crystal; symmetry; system; method; remark; result
Sr3Si2As4; No. 15; free carriers (electrons); r2SCAN + SOC; -; "thermoelectric power at 900 K and a carrier density of 1e+18 cm⁻³ -622 μV K⁻¹; thermoelectric power at 900 K and a carrier density of 1e+19 cm⁻³ -430 μV K⁻¹; thermoelectric power at 900 K and a carrier density of 1e+20 cm⁻³ -243 μV K⁻¹; thermoelectric power at 900 K and a carrier density of 1e+21 cm⁻³ -86 μV K⁻¹"
C6H4N10S2Zn; No. 15; valence-band holes; HSE06 + SOC; The holes are so heavy that they may hop rather than move in bands, which the calculation assumes; "thermoelectric power at 900 K and a carrier density of 1e+18 cm⁻³ 818 μV K⁻¹; thermoelectric power at 900 K and a carrier density of 1e+19 cm⁻³ 619 μV K⁻¹; thermoelectric power at 900 K and a carrier density of 1e+20 cm⁻³ 421 μV K⁻¹; thermoelectric power at 900 K and a carrier density of 1e+21 cm⁻³ 220 μV K⁻¹"
C14H12CdN8S2; No. 2; valence-band holes; r2SCAN + SOC; The holes are so heavy that they may hop rather than move in bands, which the calculation assumes; "thermoelectric power at 900 K and a carrier density of 1e+18 cm⁻³ 877 μV K⁻¹; thermoelectric power at 900 K and a carrier density of 1e+19 cm⁻³ 678 μV K⁻¹; thermoelectric power at 900 K and a carrier density of 1e+20 cm⁻³ 482 μV K⁻¹; thermoelectric power at 900 K and a carrier density of 1e+21 cm⁻³ 298 μV K⁻¹"
BaTaSbO6; No. 163; valence-band holes; r2SCAN + SOC; -; "thermoelectric power at 900 K and a carrier density of 1e+18 cm⁻³ 827 μV K⁻¹; thermoelectric power at 900 K and a carrier density of 1e+19 cm⁻³ 629 μV K⁻¹; thermoelectric power at 900 K and a carrier density of 1e+20 cm⁻³ 431 μV K⁻¹; thermoelectric power at 900 K and a carrier density of 1e+21 cm⁻³ 239 μV K⁻¹"
Sr6HfO8; Fm-3m; electrons; HSE06 + SOC; -; "thermoelectric power at 900 K and a carrier density of 1e+18 cm⁻³ -570 μV K⁻¹; thermoelectric power at 900 K and a carrier density of 1e+19 cm⁻³ -374 μV K⁻¹; thermoelectric power at 900 K and a carrier density of 1e+20 cm⁻³ -201 μV K⁻¹; thermoelectric power at 900 K and a carrier density of 1e+21 cm⁻³ -114 μV K⁻¹"
MgZn7O8; P3m1; electrons; r2SCAN + SOC; -; "thermoelectric power at 900 K and a carrier density of 1e+18 cm⁻³ -451 μV K⁻¹; thermoelectric power at 900 K and a carrier density of 1e+19 cm⁻³ -258 μV K⁻¹; thermoelectric power at 900 K and a carrier density of 1e+20 cm⁻³ -100 μV K⁻¹"
K2Cd2O3; P21/c; electrons; r2SCAN + SOC; -; "thermoelectric power at 900 K and a carrier density of 1e+18 cm⁻³ -463 μV K⁻¹; thermoelectric power at 900 K and a carrier density of 1e+19 cm⁻³ -272 μV K⁻¹; thermoelectric power at 900 K and a carrier density of 1e+20 cm⁻³ -111 μV K⁻¹"
ZnMoN2; No. 194; valence-band holes; r2SCAN + SOC; The undoped crystal's own electrons and holes change the coefficient by 10 μV/K or more up to 10¹⁹ per cm³ at 600 K and up to 10¹⁹ at 900 K, and the second set's often at heavier doping and lower temperature too. Those values, of which some even have their sign reversed, hang on the gap, and on giving electrons and holes the same relaxation time. r2SCAN usually makes a gap too narrow. HSE06 gives these bands a gap of 0.98 eV; "thermoelectric power at 900 K and a carrier density of 1e+18 cm⁻³ -90 μV K⁻¹; thermoelectric power at 900 K and a carrier density of 1e+19 cm⁻³ 100 μV K⁻¹; thermoelectric power at 900 K and a carrier density of 1e+20 cm⁻³ 214 μV K⁻¹; thermoelectric power at 900 K and a carrier density of 1e+21 cm⁻³ 71 μV K⁻¹"
TlBS2; No. 166; valence-band holes; HSE06 + SOC; -; "thermoelectric power at 900 K and a carrier density of 1e+18 cm⁻³ 797 μV K⁻¹; thermoelectric power at 900 K and a carrier density of 1e+19 cm⁻³ 598 μV K⁻¹; thermoelectric power at 900 K and a carrier density of 1e+20 cm⁻³ 400 μV K⁻¹; thermoelectric power at 900 K and a carrier density of 1e+21 cm⁻³ 201 μV K⁻¹"
In2Si2O7; C2/m; electrons; r2SCAN + SOC; -; "thermoelectric power at 900 K and a carrier density of 1e+18 cm⁻³ -514 μV K⁻¹; thermoelectric power at 900 K and a carrier density of 1e+19 cm⁻³ -318 μV K⁻¹; thermoelectric power at 900 K and a carrier density of 1e+20 cm⁻³ -140 μV K⁻¹"
K2Sn2O3; No. 199; valence-band holes; HSE06 + SOC; -; "thermoelectric power at 900 K and a carrier density of 1e+18 cm⁻³ 468 μV K⁻¹; thermoelectric power at 900 K and a carrier density of 1e+19 cm⁻³ 274 μV K⁻¹; thermoelectric power at 900 K and a carrier density of 1e+20 cm⁻³ 112 μV K⁻¹"
Pb6S5; No. 12; free carriers (electrons); r2SCAN + SOC; The undoped crystal's own electrons and holes change the coefficient by 10 μV/K or more up to 10²¹ per cm³ at 300 K, up to 10²¹ at 600 K and up to 10²¹ at 900 K, and the second set's often at heavier doping and lower temperature too. Those values hang on the overlap, and on giving electrons and holes the same relaxation time. r2SCAN can close a real gap. HSE06 gives these bands no gap; "thermoelectric power at 900 K and a carrier density of 1e+18 cm⁻³ -9 μV K⁻¹; thermoelectric power at 900 K and a carrier density of 1e+19 cm⁻³ -10 μV K⁻¹; thermoelectric power at 900 K and a carrier density of 1e+20 cm⁻³ -18 μV K⁻¹; thermoelectric power at 900 K and a carrier density of 1e+21 cm⁻³ -53 μV K⁻¹"
Na2PtO2; No. 71; valence-band holes; HSE06 + SOC; -; "thermoelectric power at 900 K and a carrier density of 1e+18 cm⁻³ 871 μV K⁻¹; thermoelectric power at 900 K and a carrier density of 1e+19 cm⁻³ 673 μV K⁻¹; thermoelectric power at 900 K and a carrier density of 1e+20 cm⁻³ 474 μV K⁻¹; thermoelectric power at 900 K and a carrier density of 1e+21 cm⁻³ 276 μV K⁻¹"
BaAuScSe3; No. 11; valence-band holes; r2SCAN + SOC; The undoped crystal's own electrons and holes change the coefficient by 10 μV/K or more up to 10¹⁹ per cm³ at 600 K and up to 10²⁰ at 900 K, and the second set's often at heavier doping and lower temperature too. Those values, of which some even have their sign reversed, hang on the gap, and on giving electrons and holes the same relaxation time. r2SCAN usually makes a gap too narrow. HSE06 gives these bands a gap of 0.87 eV; "thermoelectric power at 900 K and a carrier density of 1e+18 cm⁻³ -53 μV K⁻¹; thermoelectric power at 900 K and a carrier density of 1e+19 cm⁻³ 89 μV K⁻¹; thermoelectric power at 900 K and a carrier density of 1e+20 cm⁻³ 210 μV K⁻¹; thermoelectric power at 900 K and a carrier density of 1e+21 cm⁻³ 58 μV K⁻¹"
Ba2P7Cl; No. 11; free carriers (electrons); r2SCAN + SOC; -; "thermoelectric power at 900 K and a carrier density of 1e+18 cm⁻³ -662 μV K⁻¹; thermoelectric power at 900 K and a carrier density of 1e+19 cm⁻³ -464 μV K⁻¹; thermoelectric power at 900 K and a carrier density of 1e+20 cm⁻³ -271 μV K⁻¹; thermoelectric power at 900 K and a carrier density of 1e+21 cm⁻³ -109 μV K⁻¹"
Mg2TaN3; No. 15; free carriers (electrons); HSE06 + SOC; -; "thermoelectric power at 900 K and a carrier density of 1e+18 cm⁻³ -648 μV K⁻¹; thermoelectric power at 900 K and a carrier density of 1e+19 cm⁻³ -450 μV K⁻¹; thermoelectric power at 900 K and a carrier density of 1e+20 cm⁻³ -257 μV K⁻¹; thermoelectric power at 900 K and a carrier density of 1e+21 cm⁻³ -96 μV K⁻¹"
tetragonal thallium indium telluride; No. 140; free carriers (electrons); r2SCAN + SOC; The undoped crystal's own electrons and holes change the coefficient by 10 μV/K or more up to 10¹⁹ per cm³ at 900 K, and the second set's often at heavier doping and lower temperature too. Those values hang on the gap, and on giving electrons and holes the same relaxation time. r2SCAN usually makes a gap too narrow. HSE06 gives these bands a gap of 0.84 eV; "thermoelectric power at 900 K and a carrier density of 1e+18 cm⁻³ -333 μV K⁻¹; thermoelectric power at 900 K and a carrier density of 1e+19 cm⁻³ -420 μV K⁻¹; thermoelectric power at 900 K and a carrier density of 1e+20 cm⁻³ -245 μV K⁻¹; thermoelectric power at 900 K and a carrier density of 1e+21 cm⁻³ -93 μV K⁻¹"
CuIn4SbS8; No. 160; valence-band holes; HSE06 + SOC; -; "thermoelectric power at 900 K and a carrier density of 1e+18 cm⁻³ -119 μV K⁻¹; thermoelectric power at 900 K and a carrier density of 1e+19 cm⁻³ -25 μV K⁻¹; thermoelectric power at 900 K and a carrier density of 1e+20 cm⁻³ 294 μV K⁻¹; thermoelectric power at 900 K and a carrier density of 1e+21 cm⁻³ 126 μV K⁻¹"
calcium metaniobate; No. 55; free carriers (electrons); HSE06 + SOC; -; "thermoelectric power at 900 K and a carrier density of 1e+18 cm⁻³ -644 μV K⁻¹; thermoelectric power at 900 K and a carrier density of 1e+19 cm⁻³ -447 μV K⁻¹; thermoelectric power at 900 K and a carrier density of 1e+20 cm⁻³ -254 μV K⁻¹; thermoelectric power at 900 K and a carrier density of 1e+21 cm⁻³ -95 μV K⁻¹"
Ba2SrSnS4; No. 74; free carriers (electrons); HSE06 + SOC; -; "thermoelectric power at 900 K and a carrier density of 1e+18 cm⁻³ -628 μV K⁻¹; thermoelectric power at 900 K and a carrier density of 1e+19 cm⁻³ -432 μV K⁻¹; thermoelectric power at 900 K and a carrier density of 1e+20 cm⁻³ -252 μV K⁻¹; thermoelectric power at 900 K and a carrier density of 1e+21 cm⁻³ -110 μV K⁻¹"
Bi3InS6; No. 36; free carriers (electrons); HSE06 + SOC; -; "thermoelectric power at 900 K and a carrier density of 1e+18 cm⁻³ -683 μV K⁻¹; thermoelectric power at 900 K and a carrier density of 1e+19 cm⁻³ -490 μV K⁻¹; thermoelectric power at 900 K and a carrier density of 1e+20 cm⁻³ -294 μV K⁻¹; thermoelectric power at 900 K and a carrier density of 1e+21 cm⁻³ -108 μV K⁻¹"
γ-molybdenum monocarbide; -; valence-band holes; r2SCAN + SOC; The undoped crystal's own electrons and holes change the coefficient by 10 μV/K or more up to 10²¹ per cm³ at 300 K, up to 10²¹ at 600 K and up to 10²¹ at 900 K, and the second set's often at heavier doping and lower temperature too. Those values hang on the overlap, and on giving electrons and holes the same relaxation time. r2SCAN can close a real gap. HSE06 gives these bands no gap; "thermoelectric power at 900 K and a carrier density of 1e+18 cm⁻³ 17 μV K⁻¹; thermoelectric power at 900 K and a carrier density of 1e+19 cm⁻³ 17 μV K⁻¹; thermoelectric power at 900 K and a carrier density of 1e+20 cm⁻³ 17 μV K⁻¹; thermoelectric power at 900 K and a carrier density of 1e+21 cm⁻³ 18 μV K⁻¹"
Rb2SiAs2; No. 72; free carriers (electrons); r2SCAN + SOC; -; "thermoelectric power at 900 K and a carrier density of 1e+18 cm⁻³ -724 μV K⁻¹; thermoelectric power at 900 K and a carrier density of 1e+19 cm⁻³ -530 μV K⁻¹; thermoelectric power at 900 K and a carrier density of 1e+20 cm⁻³ -334 μV K⁻¹; thermoelectric power at 900 K and a carrier density of 1e+21 cm⁻³ -152 μV K⁻¹"
ordered Rb1.5Na0.5BeF4; No. 164; free carriers (electrons); HSE06 + SOC; -; "thermoelectric power at 900 K and a carrier density of 1e+18 cm⁻³ -553 μV K⁻¹; thermoelectric power at 900 K and a carrier density of 1e+19 cm⁻³ -356 μV K⁻¹; thermoelectric power at 900 K and a carrier density of 1e+20 cm⁻³ -171 μV K⁻¹"